Simulation summary

N on Si's site with added H near the interface of pseudomorphic Si0.75Ge0.25 on Si(001) (z = 0.3 Å into Si, with z = 0 at interface 1) was studied in r2SCAN (remark: one site in one model; this method missed its lab check), where its Si–H interatomic distance, q = 0 equals 1.471 Å, its harmonic Si-H stretch wavenumber, charge state 0 equals 2270 1/cm, its anharmonic Si-H stretch vibration wavenumber, q = 0 equals 2177 1/cm, its harmonic vibrational frequency of the Si-D stretch, charge 0 equals 1634 1/cm and its anharmonic ν(Si-D), q = 0 equals 1586 1/cm.